First-principles data

* GdP5 in P21/m, monoclinic, (0 1 0) surface, a half layer of GdP termination above P, from the bulk band edges: DFT-HSE06 ionization potential 4.95 eV
* CsCl-type SmZn, (1 1 1) surface, a half layer of Zn termination above Sm: DFT-r2SCAN work function 3.09 eV
* V2O5 (vanadium pentoxide) in Cc, monoclinic, self-localized hole: DFT-r2SCAN trapping energy 0.35 eV, level above valence band 1.15 eV, distortion energy 0.80 eV
* Sc3Co2Ge3 in Cmcm, orthorhombic, (1 0 0) surface, Sc3Co2Ge3 termination above Sc3Co2Ge3: DFT-r2SCAN work function 4.28 eV
* ThNF (thorium nitride fluoride) in R-3m, rhombohedral, C on the N site (C_N): DFT-HSE06 transition level above valence band (+1/0) 0.36 eV, transition level below conduction band (+1/0) 2.93 eV, transition level above valence band (0/-1) 0.76 eV, transition level below conduction band (0/-1) 2.53 eV
* EuRu2Ge2 in I4/mmm, tetragonal, (0 0 1) surface, a half layer of Eu termination above Ge: DFT-r2SCAN surface energy 1.14 J/m²
* LuxTb1−xVO4 (x = 0.75) in I41/amd, tetragonal, substitutionally disordered alloy: DFT-r2SCAN volume 12.9 Å³ per atom
* Al2Ge2O7 in C2/c, monoclinic, vacant O site (Va_O), Wyckoff position 4e at (0, 0.67, 0.25): DD-RSH-CAM transition level above valence band (+2/0) 4.08 eV, transition level below conduction band (+2/0) 3.87 eV, transition level above valence band (0/-1) 7.02 eV, transition level below conduction band (0/-1) 0.92 eV, transition level above valence band (-1/-2) 7.56 eV, transition level below conduction band (-1/-2) 0.39 eV
* Tm2Pt in Pnma, orthorhombic, (1 0 0) surface, Tm termination above Tm and Pt: DFT-r2SCAN tensile surface stress averaged over directions 2.2 N/m
* Mg2OSe in Pmmn, orthorhombic, (0 1 0) surface, Mg2OSe termination above Mg2OSe: DFT-r2SCAN surface energy 0.99 J/m²
* Ca2Hf7O16 in R-3, rhombohedral, (11-23) surface, 5 O termination above 3 O: DFT-r2SCAN tensile surface stress averaged over directions 4.4 N/m
* CoC8O4F4·4H2O in P-1, (1-10) surface, ending in H over OH, half a plane of O, H and F, from the bulk band edges: r²SCAN+U+rVV10 ionization potential 6.44 eV
* TaVO5 in Pnma, (101) surface, ending in half a plane of O over Ta, from the bulk band edges: DFT-r2SCAN ionization potential 9.16 eV
* SrMgP3O2N5 in P21/c, monoclinic, self-localized hole: DFT-r2SCAN trapping energy 0.43 eV, level above valence band 1.17 eV, distortion energy 0.74 eV, hopping barrier 0.14 eV
* SrMoO4 in P21/c, self-trapped hole: DFT-r2SCAN trapping energy 0.77 eV, level above valence band 2.25 eV, distortion energy 1.48 eV
* CoSeO3·H2O in P21/c: r²SCAN+U+rVV10 layer thickness between outermost nuclei 3.88 Å, layer spacing in the crystal 6.41 Å, shortest contact between layers 3.02 Å